DFT results

Within HSE06, a substitutional W impurity at the Al site in 2H-AlN (defect charge of +3) is found to have a distance from W to N (the 3 nearest N) of 1.87 Å, a stretching force constant between W and N (the 3 nearest N) of 25.9 eV/Å², a distance from W to N (the 4th nearest N) of 1.87 Å and a stretching force constant between W and N (the 4th nearest N) of 24.4 eV/Å².